formula; space group; case; theory; remark; result
otherwise hydrogen-covered silicon (001)-(2×1) surface; -; "reaction BCl3(g) → BCl2* + Cl* (dissociative adsorption; BCl2 goes to the Ge atom and Cl to the Si atom) at the two atoms of one dimer (bare Si and bare Ge), 2.36 nm² supercell"; r²SCAN+rVV10; not checked against measurements; "adsorption energy of the reactant before it reacts (negative values mean binding) -0.38 eV; product energy referenced to the separated reactants -2.09 eV"
Si-Si bond-breaking attack of OH⁻(aq) on the SiF3-Si(SiH3)3 cluster model of silicon; -; explicit solvation by 3 further H2O, 1 mol dm⁻³ etchant, by an associative mechanism; r²SCAN-D4/SMD//B3LYP-D4; this method missed its lab check; "ΔG_RC relative to isolated reactants (T = 25 °C) 38.5 kJ/mol; relative Gibbs energy of intermediate 1 (adduct, 25 °C, separated reactants = 0) -72.1 kJ/mol; ΔG‡ of TS2 (Si–Si scission, 25 °C) measured from the separated reactants -37.3 kJ/mol; ΔG(separated reactants → Int2) at 25 °C, with the bond cleaved and a new substituent on the central atom -52.2 kJ/mol; G(Int3) − G(separated reactants) at 25 °C (Int3: bond cleaved, new group on the centre) -45.1 kJ/mol; G(TS4) − G(separated reactants) for H transfer at 25 °C -46.8 kJ/mol"
Ru; Fm-3m; Si on Ru's site at the intrinsic stacking fault on (111); r²SCAN (VASP); -; defect relaxation volume away from the fault, in the bulk-like region -0.8 Å³
amorphous phase of InGaZnO4 (270 K/ps quench); -; "O atom (bonded to 2 In and 1 Ga; 3.37 Å from the defect) at interstitial H (charge -1; as a hydroxyl; nearest metals Ga at 2.3 Å, Ga at 2.6 Å, In at 2.9 Å, Ga at 2.9 Å and Zn at 3.0 Å)"; LAK on r²SCAN geometries; "such values missed their lab check; a learned potential made the glass; metals trap two of the electrons, and in HSE06 such forms are almost never as stable as charge +1; includes a lasting rearrangement of the glass"; C_Q(¹⁷O) 3.36 MHz
wurtzite Al0.75Sc0.25N:Zr with 6.25% cation-site substitution and 2.08% of cation sites vacant for charge compensation; -; film orientation (0001), +1% biaxial strain, Al32Sc12Zr3N48 simulation cell, one quasi-random structure; PBEsol; not checked against measurements; c-axis longitudinal speed of sound under open-circuit conditions 8.24 km/s
SiOC(CF3)(CHC(CF3)(O))/Ir(111); -; -; rev-vdW-DF2; some starts fell apart, so it may be short-lived; maximum C-F bond length within the adsorbate 1.36 Å
paratellurite (TeO2); -; W incorporated on the Te sublattice (W(Te)); DD-RSH-CAM; a further charge may be stable; "most positive stable charge state 2 e; q_min (lowest stable charge state) 0.00 e"
amorphous indium zinc oxide (In:Zn = 1:1 in atomic ratio) with interstitial oxygen; -; E_F at the CBM, referenced to ½O2; r2SCAN; "a learned potential made the glass; not checked against measurements, and a related check on crystals missed"; "standard deviation of the formation energy over sites, charge state 0 0.19 eV; standard deviation of the formation energy over sites, charge state -2 0.25 eV"
SiH2Cl2 on a (2×1)-O overlayer at threefold hollows on Mo(110), θ_O = 1/2 ML; -; adsorbed as the whole molecule, 0.89 per square nanometre; r²SCAN+rVV10; at best metastable, as a reacted form is lower in r2SCAN+rVV10; "minimum non-bonding separation of adsorbate Cl from surface Mo 3.29 Å; largest change in Si–Cl bond distance upon adsorption 0.018 Å; largest change in Si–H bond distance upon adsorption -0.005 Å"
α-cristobalite SiO2(101) with 4.9 F atoms per nm²; -; ligand transfer F* + AlCl3 → Cl* + AlFCl2, which hands Cl to a top Si atom (originally bonded to 3 O and 1 F), 1.63 nm² supercell; ωB97M-V//r²SCAN+rVV10; not checked against measurements; "ΔE_ads before reaction (negative if bound) -0.71 eV; ΔE_rxn (separated reactants → separated products) 0.28 eV; reaction energy to the adsorbed products, referenced to the separated reactants, excluding desorption -0.52 eV; product desorption energy 0.80 eV"
dissociative attachment process e + ReO3(OH) → O⁻ + ReO2(OH) in the gas phase; -; -; ωB97M-V//ωB97X-D3(BJ); not checked against measurements; minimum energy thermochemically required for the reaction at 0 K 4.16 eV
amorphous Al2O3 with 7.2 OH per nm²; -; "reaction WF6 → WF5* + F* at a full inhibitor layer of bis(dimethylamino)dimethylsilane (bound by SiMe2(NMe2)2 + H* → SiC4H12N* + C2H7N; 1.8 per nm²), less one molecule per cell,, 1.11 nm² cell"; r²SCAN+rVV10; "one patch of a glass that a learned potential made; other bonds change too; the slab has a lower form"; "transition-state W–O distance (reacting atoms) 1.75 Å; transition-state F–Al distance (reacting atoms) 1.70 Å; transition-state W–F distance (reacting atoms) 2.67 Å"